According to PBEsol ΔSCF on r2SCAN+rVV10 geometries, a C atom (bonded to 3 H and Al) of intact adsorbed AlMeCl2 on Ru(0001) slab with H adatoms in threefold fcc sites at full monolayer coverage (coverage 0.99 per nm²) (remark: its lab check passed, but had no case like this) has a C 1s core-level binding energy relative to EF (calibrated against one experimental peak) of 282.65 eV.
At the PBEsol ΔSCF on r2SCAN+rVV10 geometries level, a C atom (bonded to 3 H and C) of intact adsorbed acetic acid on bare alpha-Al₂O₃ (11̄02) (coverage 0.82 per nm²) (remark: at best metastable, as a reacted form is lower) shows an EB(C 1s) (adsorbate-free surface E_vac = 0, calibrated to one experimental line) of 290.46 eV.
According to RPBE ΔSCF on r2SCAN+rVV10 geometries, a C atom (in C5H13O2Si; bonded to 2 H, C and Si) of reacted Si(nPr)(OMe)3 (split into C5H13O2Si (on W) and CH3O (on W)) on bare (110)-oriented tungsten surface (coverage 0.67 per nm²) (remark: its lab check passed, but had no case like this; other products may be lower) has a C 1s core-level binding energy relative to EF (calibrated against one experimental peak) of 284.30 eV.
According to PBEsol ΔSCF on r2SCAN+rVV10 geometries, a C atom (bonded to 3 H and C; one of 4 alike) of intact adsorbed Hf(OEt)4 on OH-terminated amorphous SiO₂ (4.1 OH nm⁻²) (coverage 0.34 per nm²) (remark: its lab check passed, but had no case like this; one small patch, and a learned potential made the glass; the surface is metastable, as it has a lower form; at best metastable, as a reacted form is lower) has an EB(C 1s) (adsorbate-free surface E_vac = 0, calibrated to one experimental line) of 289.99 eV.
At the PBEsol ΔSCF on r2SCAN+rVV10 geometries level, a C atom (bonded to 2 O, and to Ge of the surface) of intact adsorbed CO2 on clean Si₀.₅Ge₀.₅(100)-p(2×2) with buckled dimers (coverage 0.82 per nm²) (remark: one random arrangement of the alloy; less sure, as electrons probably drifted into a level that the hole pulls down) shows an EB(C 1s) (adsorbate-free surface E_vac = 0, calibrated to one experimental line) of 291.95 eV.
According to HSE06 ΔSCF on r2SCAN+rVV10 geometries, a C atom (in C9H21O3Ti; bonded to H, O and 2 C; one of 3 alike) of the adsorbed product of the step O-H* + Ti(OiPr)4 → O-Ti(OiPr)3* + iPrOH on hydroxylated wurtzite ZnO(101̄0) slab with surface densities of 3.0 terminal OH, 3.0 bridging OH and 3.0 H₂O per nm² (coverage 0.75 per nm²) (remark: its lab check passed, but had no case like this; the product may have lower forms) has an EB(C 1s) (adsorbate-free surface E_vac = 0, calibrated to one experimental line) of 291.30 eV.
According to r2SCAN ΔSCF on r2SCAN+rVV10 geometries, a C atom (bonded to 3 H and Al) of intact adsorbed AlMeCl2 on bare TiN(100) (coverage 0.86 per nm²) (remark: its lab check passed, but had no case like this) has a C 1s core-level binding energy relative to EF (calibrated against one experimental peak) of 284.58 eV.
According to HSE06 ΔSCF on r2SCAN+rVV10 geometries, a C atom (in CO2; bonded to 2 O, and to N of the surface) of reacted CO2 (turned into CH2NO2 (with NH2 from the slab, on Hf)) on aminated m-HfO₂(001) with 3.8 bridging NH₂/nm² and 3.8 bridging OH/nm² (coverage 0.95 per nm²) (remark: its lab check passed, but had no case like this; the surface is metastable, as it has a lower form; other products may be lower; less sure, as electrons probably drifted into a level that the hole pulls down) has an EB(C 1s) (adsorbate-free surface E_vac = 0, calibrated to one experimental line) of 294.54 eV.